Calculated properties

Calculations on 15R-SiC (space group R3m, No. 160) (-0.8% strain applied along the [11-20] axis) with non-SCC DFTB (tight binding) yield an elastic strain energy of 0.958 meV per atom and a uniaxial stress (tension positive) of -3.674 GPa.